Computed values

With r²SCAN, we obtain for the (010) PrTi6Sb7O24 surface [P1, No. 1] a surface energy of 0.86 J/m2. Calculations on the (001) Pd8Au2Te surface [C2/m, No. 12] with r²SCAN yield a surface energy of 1.25 J/m2.